Computed values

Task: estimate the GGA-PBEsol result for monoclinic BaSrTiSe4 [No. 11].
Answer: conduction-band effective mass 1.02 m_0

Q: What does r2SCAN+D3(BJ) give for triclinic C30H20 [No. 2] (remark: doubtful: the cell isn't fully relaxed)?
A: The conduction-band effective mass is 5.20 m_0.

Q: What does GGA-PBEsol give for trigonal CaZn5O6 [No. 156]?
A: The conduction-band effective mass is 0.20 m_0.

Q: What does HSE06+D3 give for rhombohedral CdBi2S4 [No. 166] (uniaxially strained by +1.5% along [1-100])?
A: The conduction-band effective mass is 0.24 m_0.

Q: What does r²SCAN give for Ca3MgZn2N2P2 [Pm]?
A: The conduction-band effective mass is 0.75 m_0.

Q: What does GLLB-SC give for tetragonal zirconium oxide (shear strain of +1.5% between the [001] and [110] directions)?
A: The conduction-band effective mass is 1.03 m_0.

Task: estimate the r²SCAN result for orthorhombic Li2MgI4 [No. 74].
Answer: conduction-band effective mass 0.45 m_0

Q: What does GGA-PBEsol give for GaCuS2 [R-3m]?
A: The conduction-band effective mass is 0.30 m_0.
In the lab, GaCuS2 (I-42d) shows an electron mass of 0.13 m_e (phase-shift-difference).

Q: What does r2SCAN+rVV10 give for rhombohedral Ca2SnI6 [No. 166]?
A: The conduction-band effective mass is 0.40 m_0.

Task: estimate the HSE result for trigonal ordered Cd0.375Zn0.625S0.5Se0.5 [No. 156].
Answer: conduction-band effective mass 0.16 m_0

Task: estimate the rev-vdW-DF2 result for SnZrSSe3 [P21/m] (remark: doubtful: the gap is so narrow that the bands may be inverted).
Answer: conduction-band effective mass 0.75 m_0

Q: What does SCAN give for rhombohedral AuVO3 [No. 148]?
A: The conduction-band effective mass is 2.02 m_0.